We ran PBEsol on Ti2PtNiCu2Al2 (P-4m2, tetragonal) and found that its elastic constant C33 is 202.6 GPa, its elastic constant C44 is 105.5 GPa, its Poisson's ratio (Hill average) is 0.354, its longitudinal speed of sound in a polycrystal is 5.484 km/s, its transverse speed of sound in a polycrystal is 2.609 km/s and its elastic Debye temperature is 367.5 K.
When C6HF2N3O6 (C2, monoclinic) (P = 1.5 GPa) is calculated with HSE06+D3, the lattice constant a is 9.365 Å, the lattice constant b is 7.802 Å, the lattice constant c is 5.720 Å, the density is 2.001 g/cm³, the mean distance to the nearest neighbour is 1.250 Å and the mean distance from the F site to its first shell of neighbours is 1.313 Å.
When NaBa2O6I (Fm-3m) is calculated with BEEF-vdW, the electron effective mass is 0.52 electron masses.
We ran r²SCAN on La4InSbSe2 (P2/m, monoclinic) (remark: without LO-TO splitting) and found that its highest zone-center phonon is 148 cm⁻¹.
We ran PBEsol on Cu3PS4 (P-43m) (remark: without LO-TO splitting) and found that its highest zone-center phonon is 431 cm⁻¹. Experimentally, Cu3PS4 (Pmn21) has a highest zone-centre phonon of 539 cm⁻¹ (298 K, A' mode, IR and Raman).
We ran PBEsol+DMFT on Mn2MoN (R-3m) (remark: not the ground state) and found that its computed band gap is 0.0 eV.
When Cd2MnPN4 (Amm2, orthorhombic) (at the lattice parameters of Zn2MnPN4) is calculated with PBEsol, the computed band gap is 0.3 eV.
We ran PBEsol on Cu2GaAlO4 (P-3m1, trigonal) (+1.6% isotropic strain within the (0001) plane) (remark: doubtful: two programs disagree under PBEsol) and found that its hole mass (harmonic mean over directions) is 3.723 m_e.
We ran r²SCAN on Pb2SnZnSe4 (Pm) and found that its electron effective mass is 0.48 electron masses.
We ran LDA on TaTiSi (P4/nmm, tetragonal) (at the lattice parameters of ZrTiSi) and found that its density of states within about 0.2 eV of the Fermi level is 0.566 states/eV per atom.
We ran LDA on SrCa3Cu4 (P3m1, trigonal) (+2% [1-100] uniaxial strain) and found that its density of states within about 0.2 eV of the Fermi level is 0.527 states/eV per atom.
We ran LDA on ilmenite-type CaSnO3 (sheared by +1.5% between the [1-100] and [11-20] axes) and found that its computed smallest direct gap is 3.294 eV.
We ran r²SCAN on MnCu4S5 (I-4, tetragonal) (-1% isotropic strain within the (001) plane) and found that its density of states within about 0.2 eV of the Fermi level is 0.504 states/eV per atom, its spin polarisation near the Fermi level is 32.30 % and its largest spin moment on one atom is 2.495 μB.
When C14H14N4O6 (P-1) is calculated with LDA, the electron effective mass is 4.48 electron masses.
When Ca3BeN2O (P4/mmm, tetragonal) is calculated with TM, the formation energy is -1.6 eV per atom.
We ran r²SCAN on YLuTi2O6 (P-3m1, trigonal) and found that its volume is 13 Å³ per atom.